Formula  Symmetry  Case  Method  Remark  Result
amorphous In-Ga oxide (In:Ga = 1:2)  -  O atom (neighbours Ga at 1.82 Å (which has 4 O), Ga at 1.87 Å (4 O), In at 2.15 Å (5 O); 2.58 Å from the defect) at an O vacancy holding one H (charge +1; as H on metal; the missing O was bonded to 2 In and 2 Ga; nearest metals Ga at 1.9 Å, In at 2.1 Å, In at 2.3 Å, Ga at 2.5 Å and Ga at 3.7 Å)  r2SCAN  not checked against measurements; a learned potential made the glass; the structure isn't a minimum in HSE06; without the cell's charged background, about 0.2 eV higher per unit of positive charge; with the core hole its sign may differ  O 1s binding energy shift in the initial-state approximation, relative to the O mean in the pristine film 0.80 eV; initial-state ΔBE(O 1s) vs. the same atom without the defect 0.62 eV
α-cristobalite SiO2(101) slab with single (Q3) silanols at a coverage of 4.9 nm⁻²  -  Si atom (in H5N2Si; bonded to 2 H and N, and to O of the surface) of the adsorbed product of the step O-SiH3* + N2H4 → O-SiH2(NHNH2)* + H2 (earlier: SiH3(NiPr2) binds at O-H and loses NiPr2 as HNiPr2), coverage 0.61 per nm²  PBEsol ΔSCF on r²SCAN+rVV10 geometries  its lab check passed, but had no case like this; the product may have lower forms  Si 2p3/2 binding energy (referenced to the vacuum level of the adsorbate-free surface, calibrated to one measured line) 107.30 eV; Si 2p3/2 core-level shift with respect to the substrate line -1.10 eV
amorphous In-Ga oxide (In:Ga = 1:5)  -  O atom (of a hydroxyl; neighbours Ga at 1.91 Å (which has 4 O), Ga at 1.95 Å (5 O); H at 0.992 Å; 0.99 Å from the defect) at interstitial H (charge +1; as a hydroxyl; nearest metals Ga at 2.3 Å, Ga at 2.5 Å, Ga at 2.6 Å, Ga at 2.7 Å and Ga at 2.9 Å), 1 eV broadening, energy scale calibrated to ZnO's measured peak  r²SCAN with half a core hole  such values missed their lab check; a learned potential made the glass  leading-edge position of the O K-edge XAS at σ_abs = 0.25 Mb 534.40 eV; absorption-weighted mean photon energy ⟨E⟩ at the O K edge from 528 to 548 eV 540.64 eV; O K-edge XANES peak energy (peak 1 of 3) 535.9 eV; O K-edge absorption peak energy (2nd of 3 peaks) 538.6 eV; hν at O K-edge XAS peak 3 of 3 541.3 eV
a-InGaZnO4 cooled at a rate of 3 × 10¹² K/s  -  Zn atom (bonded to 4 O; 2.87 Å from the defect) at an O vacancy (charge +2; the missing O was bonded to 1 Ga and 2 Zn; nearest metals Zn at 2.1 Å, Ga at 2.1 Å, Zn at 2.9 Å, In at 2.9 Å and Ga at 3.1 Å)  LAK on r²SCAN geometries  such values missed their lab check; a learned potential made the glass; includes a lasting rearrangement of the glass  C_Q(⁶⁷Zn) 33.3 MHz
gallium phosphide  No. 216  Ni in an interstitial site at the P core of the perfect 60° dislocation, Burgers vector 1/2⟨110⟩, line along ⟨110⟩, glide plane (111), core structure: glide set, with a 5/7 ring and a single period, one defect per 15.4 Å of line  r2SCAN  -  shortest interatomic distance from Ni in the bulk crystal (charge state 0) 2.26 Å; Löwdin charge of Ni in the bulk, charge state 0 0.52 e; relaxation volume in the bulk, charge state 0 6.0 Å^3
adsorbate-free Au(111) surface  -  ordered monolayer of the sulfonic acid C12H26O3S (R-SO3H → RSO3* + ½ H2, R = dodecyl), 3.43 molecules per nm², 1 per cell  rev-vdW-DF2  without the herringbone reconstruction  tail gauche bond count 0 per cell; average number of bonds to the surface 2 per molecule; average distance from the adsorbate's O to the surface Au atoms it is bonded to 2.27 Å
p(2×2)-O/Ir(111) (0.25 ML, fcc hollow)  -  Mo atom (bonded to O and 4 Cl, and to O of the surface) of intact adsorbed MoOCl4, coverage 0.98 per nm²  PBEsol ΔSCF on r²SCAN+rVV10 geometries  not checked against measurements; at best metastable, as a reacted form is lower; less sure for a transition metal in a compound  Mo 3d5/2 CLS after adding the surface's pre-adsorption work function (ref. Mo bonded to O and 4 Cl in MoOCl4 gas) -4.16 eV
reaction Ni(acac)2* → Ni(CH3C(O)CHC(CH2)O)(acac)* + H* on Ni/Si-terminated NiSi(111) precovered with 5.2 Cl per nm²  -  1.54 nm² cell, acac: acetylacetonate  optB88-vdW//rev-vdW-DF2  the same calculation in rev-vdW-DF2 missed its lab check on clean surfaces' barriers; the layer rearranges into a higher form than its reference, and a lower one may exist; the search may have missed a lower arrangement of the layer  forward barrier Ea,fwd, referenced to the adsorbed reactant 1.34 eV
monoclinic HfO2  P21/c  In on Hf's site next to Zr on Hf's site, charge 0, spin 1/2, about C1 symmetry, nucleus: O with 2 Hf at 2.07 to 2.11 Å, 1 O at 2.33 Å and 1 In at 2.49 Å, with the most spin  r²SCAN on HSE06 geometries  in a test radical the isotropic part was over 25% off the all-electron value  ¹⁷O isotropic hyperfine coupling constant -78.5 MHz; anisotropic ¹⁷O hyperfine coupling constant b (A∥ = a + 2b) -88.8 MHz
Ta4N5  No. 87  F_i migration, on the way F takes a site of N and pushes that atom out, in the fastest direction, along [001]  r²SCAN+rVV10 + harmonic transition-state theory on rescaled r²SCAN geometries and vibrations  not checked against measurements; the barrier for three-dimensional diffusion is at rougher settings; one hop wasn't confirmed by a DFT saddle, so a barrier may be higher; most of the impurity would be trapped at vacancies, so a measured diffusivity would be lower  log10 diffusivity (m²/s, T = 100 °C) -48.1; log10 diffusivity (m²/s, T = 400 °C) -29.4; log10 diffusivity (m²/s, T = 800 °C) -20.7; activation energy for diffusion from the Arrhenius slope at 400 °C 3.11 eV; base-10 logarithm of the Arrhenius prefactor for diffusion in m²/s at 400 °C -6.1
reaction Ta((CH3)3CN)(N(CH3)2)3* → Ta(N(CH3)2)3* + (CH3)3CN* on N-terminated ε-TaN(10-11)  -  -  harmonic transition-state theory on optB88-vdW//rev-vdW-DF2  the same calculation in rev-vdW-DF2 missed its lab check on barriers; a much lower path may exist  200 °C forward rate constant, log10(k/s⁻¹) 1.1; 300 °C forward rate constant, log10(k/s⁻¹) 3.1; 400 °C forward rate constant, log10(k/s⁻¹) 4.6; 300 °C reverse rate constant per site at unit coverages, log10(k/s⁻¹) -11.1; log10 of the reactive uptake coefficient per gas-surface collision at T = 300 °C 0.0
Ga-Zn-O in the amorphous phase (Ga:Zn at. ratio 1:2)  -  O atom (bonded to 3 Zn; 3.10 Å from the defect) at an O vacancy (charge 0; the missing O was bonded to 1 Ga and 3 Zn; nearest metals Zn at 1.4 Å, Zn at 1.8 Å, Zn at 1.8 Å, Ga at 3.2 Å and Zn at 3.2 Å)  r2SCAN  not checked against measurements; a learned potential made the glass; includes a lasting rearrangement of the glass; with the core hole its sign may differ  O 1s binding energy shift in the initial-state approximation, relative to the O mean in the pristine film -0.42 eV; initial-state ΔBE(O 1s) vs. the same atom without the defect 0.07 eV